Computed values

Within PBEsol, HfZrNbN2 [R3m] is found to have a N(E) within ~0.2 eV of EF of 0.357 states/eV per atom, an isotropic shear modulus μ (Hill approximation) of 133.1 GPa, a Hill-averaged Young's modulus of 336.8 GPa, an elastic constant C11 of 428.3 GPa, an elastic constant C12 of 125.1 GPa and an elastic constant C13 of 158.4 GPa.